Computed values

Ti3NbSi2 (Cmcm) was studied in PBEsol, where its volume equals 15.3 Å³ per atom.
Within HSE06, NaLiGeTeO6 (R3) ((0001)-plane biaxial strain: +2%) is found to have a volume of 12.2 Å³ per atom.